Simulation summary

## cubic Hf4C3N (Pm-3m), neutral nitrogen-on-carbon antisite defect (N_C), relative to the pure elements, supercell of 32 atoms
DFT (PBEsol) results
formation energy E_f: -2.1 eV

## cubic Co-Ni compound CoNi (001) (Fd-3m), 3.5 Å thick film
rev-vdW-DF2 results
work function: 5.0 eV

## Hf3Zr4C2N5 (I4mm), O substituting for N (next to 1 Hf and 5 Zr), 20% O
DFT (PBEsol) results
cell length a: 3.222 Å
unit-cell parameter c: 31.99 Å
⟨d⟩ from the doped site to its 6 NNs: 2.298 Å
lattice volume change on a per-atom basis: -0.053 %

## rhombohedral copper aluminum telluride (CuAlTe2) (R-3m), (11-20) slab, 7.9 Å thick film
DFT (PBEsol) results
CBM depth below vacuum: 3.6 eV